Calculated properties

crystal  symmetry  case  theory  remark  m_e* [m0]
Sr2HfSnO6 (strontium hafnium tin oxide)  C2/m  at a pressure of 12 GPa  mBJ  -  0.54
W2SSeTe2  P3m1  -  r2SCAN+D3(BJ)  doubtful  0.57